Computed values

Crystal, Space group, Case, Theory, Remark, Result
Nb8Ru3IrCo12, R-3m, -, SevenNet-l3i5 (machine-learned potential), -, G_H 55.53 GPa; Young's modulus E in the Hill approximation 153.7 GPa; single-crystal elastic constant C11 305.4 GPa; single-crystal elastic constant C12 177.7 GPa; single-crystal elastic constant C13 174.9 GPa; single-crystal elastic constant C33 319.3 GPa
Ru2PtNiAl4, R-3m, "H_i⁰, 32-atom simulation cell", SG4, -, electronic density of states near the Fermi level (within about 0.4 eV) 0.386 states/eV per atom
Ni3B, Cmcm, "(100)-oriented surface, thickness t = 5.4 Å", HSE, -, electronic density of states near the Fermi level (within about 0.2 eV) 0.415 states/eV per atom
Nb2WSi3C6, P3m1, "neutral Si vacancy (site 1 of 3), 48-atom cell, from the pure elements", r²SCAN, -, formation energy 5.66 eV
FeSO4, Pmn21, "neutral O vacancy (site 1 of 3), 24-atom cell, from the pure elements", GGA-PBEsol, not the ground state, formation energy 2.48 eV
Pd2Au2Al, I4/mmm, "(101)-oriented surface, thickness t = 8.6 Å", optB88-vdW, -, WF 4.89 eV
Mn2Fe4PdNi5, P2/m, "V_Fe⁰ (next to 2 Fe, 2 Mn and 8 Ni), 24-atom simulation cell", GGA-PBEsol, -, electronic density of states near the Fermi level (within about 0.4 eV) 1.137 states/eV per atom; degree of spin polarisation around E_F -2.23 %; net spin magnetisation per cell 35.4 μB; max. atomic spin moment m_s 3.233 μB
AgZnVO4, I-4, "(100)-oriented surface, thickness t = 5.1 Å", PET-OMat-S (machine-learned potential), -, E_surf 0.40 J m⁻²
In5AlAs5Sb, P3m1, "V_As⁰ (site 1 of 5), pure-element reservoirs, 36-atom supercell", DFT-LDA, doubtful: it includes the strain energy of another functional's geometry, formation energy 2.45 eV
CuPS, Pnma, "(010)-oriented surface, thickness t = 3.5 Å", HSE, -, calculated smallest valence-to-conduction band gap at the same k-point 1.961 eV
BaCaFeN2, C2/m, "(010)-oriented surface, thickness t = 9.9 Å", HSE, not the ground state, WF 2.79 eV
Li8Te3S, Pm-3m, -, GGA-PBEsol, -, average electron effective mass 0.34 m_e